Calculated properties

* NiMn2Cl6 (C2/m): r²SCAN+U+rVV10 shifted to the HSE06 gap static refractive index n(0) 1.84, high-frequency dielectric constant 3.39, 589 nm refractive index 1.87, zero-frequency electronic birefringence Δn(0) 0.056, birefringence at 589 nm 0.063, reciprocal dispersive power 37